DFT results

Compound  Symmetry  Case  Theory  Remark  Cleaving energy [J/m^2]
tolbachite (CuCl2)  -  two-dimensional (2D) nanosheet, N = 2 layers  r2SCAN+D3(BJ)  doubtful  0.23
Pt3PdSe8  R-3m  sheet, 1 layer  rVV10  -  0.43
ordered Hf0.5Zr0.5Se1.5Te0.5  C2/m  two-dimensional (2D) nanosheet, N = 3 layers  r2SCAN+D3(BJ)  doubtful: differences from other cells or methods may come from unequal k-meshes, smearings or other settings  0.40
SnI2O6F2  P21  sheet, 2 layers  r2SCAN+D3(BJ)  -  0.44
YHSe2  P21/m  two-dimensional (2D) nanosheet, N = 2 layers  r2SCAN+D3(BJ)  -  0.28
ZnPS3  R-3  two-dimensional (2D) nanosheet, N = 4 layers  BEEF-vdW  -  0.21
InAlS3  Cmc21  two-dimensional (2D) nanosheet, N = 2 layers  r2SCAN+D3(BJ)  -  0.30
4Hb-TaS2  -  two-dimensional (2D) nanosheet, 1 layer thick  rVV10  -  0.55
Hf3TiSe8  P2/m  sheet, 2 layers  optB88-vdW  -  0.39
BiTe2  C2/m  two-dimensional (2D) nanosheet, 1 layer thick  rVV10  -  0.48
ordered HfS1.2Se0.8  C2/m  two-dimensional (2D) nanosheet, N = 2 layers  r2SCAN+D3(BJ)  -  0.37
MnGeTe3  R-3  two-dimensional (2D) nanosheet, 1 layer thick  r2SCAN+rVV10  -  0.34
HgPH3  P21/m  sheet, 2 layers  r2SCAN+rVV10  -  0.30
Ni5AlSe2  I4/mmm  two-dimensional (2D) nanosheet, N = 2 layers  r2SCAN+D3(BJ)  -  0.55
N2S3Cl2  P21  two-dimensional (2D) nanosheet, N = 3 layers  r2SCAN+D4  -  0.27
BiSeBr  P3m1  two-dimensional (2D) nanosheet, 1 layer thick  HSE06+D3  -  0.18
Sr2SnI6  C2/m  two-dimensional (2D) nanosheet, 1 layer thick  HSE06+D3  -  0.10
BSe  R-3m  two-dimensional (2D) nanosheet, N = 4 layers  r2SCAN+D3(BJ)  -  0.30
Ag2HfCl6  P-31m  sheet, 1 layer  rVV10  -  0.23
In2Te3  C2/m  two-dimensional (2D) nanosheet, 1 layer thick  rVV10  -  0.33
VSe2H  R3m  two-dimensional (2D) nanosheet, N = 2 layers  r2SCAN+D3(BJ)  -  0.49
HfZrSnSe6  R3  two-dimensional (2D) nanosheet, 1 layer thick  HSE06+D3  -  0.22
PdSnS4  P2/m  two-dimensional (2D) nanosheet, N = 2 layers  rVV10  -  0.46
NbWS3Se  Pm  two-dimensional (2D) nanosheet, N = 2 layers  r2SCAN+D3(BJ)  -  0.53